* CoCu2Ga (P4mm, No. 99): WC near-Fermi-level density of states (DOS, window half-width ≈ 0.2 eV) 0.524 states/eV per atom, mean Fermi velocity ⟨vF⟩ 3.811 10⁵ m/s, spin polarization near the Fermi level 11.51 %, maximum site-projected spin moment 0.295 Bohr magnetons
* PbHgSeTe (R3m, No. 160): DFT (PBEsol) near-Fermi-level density of states (DOS, window half-width ≈ 0.2 eV) 0.272 states/eV per atom, mean Fermi velocity ⟨vF⟩ 6.073 10⁵ m/s
* PbRu2SnO6 (P4/mmm), at 8 GPa: DFT-LDA near-Fermi-level density of states (DOS, window half-width ≈ 0.2 eV) 0.913 states/eV per atom
* rock-salt AlP: DFT (PBE) near-Fermi-level density of states (DOS, window half-width ≈ 0.2 eV) 0.337 states/eV per atom, mean Fermi velocity ⟨vF⟩ 6.491 10⁵ m/s, energy difference ΔE with respect to the wurtzite phase 283.0 meV per atom
* CdHgAsCl (P3m1, No. 156): r2SCAN+D3(BJ) near-Fermi-level density of states (DOS, window half-width ≈ 0.2 eV) 0.136 states/eV per atom
* Nb3VN4 (Pm-3m, No. 221): revPBE near-Fermi-level density of states (DOS, window half-width ≈ 0.2 eV) 0.555 states/eV per atom, maximum site-projected spin moment 1.334 Bohr magnetons
* Hf2ZrCN (R3m, No. 160), (0001) in-plane biaxial strain of -1.5%: WC near-Fermi-level density of states (DOS, window half-width ≈ 0.2 eV) 0.723 states/eV per atom
* Ag2PdSn (Pm): BLYP near-Fermi-level density of states (DOS, window half-width ≈ 0.2 eV) 0.399 states/eV per atom
* Os2CdZn4Ga (R-3m, No. 166): DFT (PBE) near-Fermi-level density of states (DOS, window half-width ≈ 0.2 eV) 0.394 states/eV per atom
* CaCdSn2 (P4/mmm, No. 123), (001) plane strained biaxially by +2.4%, remaining dimensions unchanged: revTPSS near-Fermi-level density of states (DOS, window half-width ≈ 0.2 eV) 0.396 states/eV per atom, energy difference ΔE with respect to the unstrained lattice 6.845 meV per atom, half-trace of the in-plane stress tensor (compression negative) 2.430 GPa
* NbMoN2 (P-6m2, No. 187), at the lattice parameters of WMoN2: LAK near-Fermi-level density of states (DOS, window half-width ≈ 0.2 eV) 0.389 states/eV per atom
* CuZr (Cm, No. 8): DFT (PBEsol) near-Fermi-level density of states (DOS, window half-width ≈ 0.2 eV) 0.979 states/eV per atom
* RuPb2 (P42/mnm): DFT-LDA (remark: doubtful) near-Fermi-level density of states (DOS, window half-width ≈ 0.2 eV) 0.376 states/eV per atom
* NbN (P63mc, No. 186): r2SCAN meta-GGA near-Fermi-level density of states (DOS, window half-width ≈ 0.2 eV) 0.256 states/eV per atom, mean Fermi velocity ⟨vF⟩ 3.191 10⁵ m/s
* HfZrTiN3 (P3m1, No. 156): DFT-LDA near-Fermi-level density of states (DOS, window half-width ≈ 0.2 eV) 0.340 states/eV per atom
* AgAuSn8 (C222, No. 21): DFT-LDA near-Fermi-level density of states (DOS, window half-width ≈ 0.2 eV) 0.451 states/eV per atom
* In2O (Pn-3m, No. 224), at a pressure of 2 GPa: DFT-LDA near-Fermi-level density of states (DOS, window half-width ≈ 0.2 eV) 0.480 states/eV per atom
* YMgAl (P-62m, No. 189): DFT (PBEsol) near-Fermi-level density of states (DOS, window half-width ≈ 0.2 eV) 0.597 states/eV per atom
* Fe2Co2PtNi (P4mm), +1.2% biaxial strain in the (001) plane: DFT (PBEsol) (remark: doubtful: the k-mesh, or the interpolation on it, may be too coarse) near-Fermi-level density of states (DOS, window half-width ≈ 0.2 eV) 0.746 states/eV per atom, spin polarization near the Fermi level -55.41 %
* In4GaSb5 (R3m, No. 160): rSCAN (remark: doubtful) near-Fermi-level density of states (DOS, window half-width ≈ 0.2 eV) 0.024 states/eV per atom
* Ni7Au (P4/mmm, No. 123), (001) in-plane biaxial strain of -4.5%: DFT (PBE) near-Fermi-level density of states (DOS, window half-width ≈ 0.2 eV) 1.761 states/eV per atom, spin polarization near the Fermi level -77.57 %, maximum site-projected spin moment 0.640 Bohr magnetons, half-trace of the in-plane stress tensor (compression negative) -11.99 GPa
* hcp Zn, ε_[0001] = -1%, uniaxial: DFT-LDA near-Fermi-level density of states (DOS, window half-width ≈ 0.2 eV) 0.198 states/eV per atom, mean Fermi velocity ⟨vF⟩ 14.44 10⁵ m/s
* Ba2ZrMoO6 (Fm-3m): DFT-LDA near-Fermi-level density of states (DOS, window half-width ≈ 0.2 eV) 0.378 states/eV per atom
* Fe2PtNi (Pmmm, No. 47), uniaxial ε_[010] = +2.4%, ε⊥ = 0: DFT-LDA near-Fermi-level density of states (DOS, window half-width ≈ 0.2 eV) 0.699 states/eV per atom, mean Fermi velocity ⟨vF⟩ 3.825 10⁵ m/s, spin polarization near the Fermi level -36.90 %, maximum site-projected spin moment 2.614 Bohr magnetons
* TiC (P-6m2, No. 187): TPSS near-Fermi-level density of states (DOS, window half-width ≈ 0.2 eV) 0.215 states/eV per atom, mean Fermi velocity ⟨vF⟩ 2.656 10⁵ m/s
* NbMoS4, sheet: LDA (VWN) near-Fermi-level density of states (DOS, window half-width ≈ 0.2 eV) 0.490 states/eV per atom
* InGa3P3Sb (Pmm2), +2.4% uniaxial strain along [100], other dimensions held: DFT (PBE) near-Fermi-level density of states (DOS, window half-width ≈ 0.2 eV) 0.014 states/eV per atom, energy difference ΔE with respect to the unstrained lattice 4.550 meV per atom, σ (uniaxial, tension positive) 2.572 GPa
* CdAg (P-6m2), on the lattice of CdZn: DFT (PBEsol) near-Fermi-level density of states (DOS, window half-width ≈ 0.2 eV) 0.301 states/eV per atom, mean Fermi velocity ⟨vF⟩ 11.90 10⁵ m/s
* MnFeCo6 (P4/mmm), -2.4% uniaxial strain along [110], other dimensions held: DFT-LDA near-Fermi-level density of states (DOS, window half-width ≈ 0.2 eV) 1.537 states/eV per atom, spin polarization near the Fermi level 23.32 %, maximum site-projected spin moment 1.841 Bohr magnetons, σ (uniaxial, tension positive) -15.06 GPa
* SrAl4 (I4/mmm): DFT (PBEsol) near-Fermi-level density of states (DOS, window half-width ≈ 0.2 eV) 0.261 states/eV per atom
* W2MoSi6 (C2/m, No. 12), (001) in-plane biaxial strain of +1%: DFT-LDA (remark: doubtful: the average over energy may be far from the value at the Fermi level itself, and can even change the other way) near-Fermi-level density of states (DOS, window half-width ≈ 0.2 eV) 0.088 states/eV per atom
* rock-salt YBi (Fm-3m): RPBE near-Fermi-level density of states (DOS, window half-width ≈ 0.2 eV) 0.147 states/eV per atom, Hill-averaged shear modulus GH 28.72 GPa, Hill-averaged Young's modulus 72.50 GPa, elastic stiffness constant C11 118.7 GPa, elastic stiffness constant C12 16.80 GPa, elastic stiffness constant C44 19.19 GPa